First-principles data

Li2TlCl3 (Immm, #71) by GGA-PBEsol → volume 22 Å³ per atom